CdMg4GeS4Te2 [Cm] | BEEF-vdW (remark: doubtful: it includes the strain energy of another functional's geometry) | formation energy referenced to the P3m1 phases of Mg2CdS2Te and Mg2GeS2Te: -8.371 meV/atom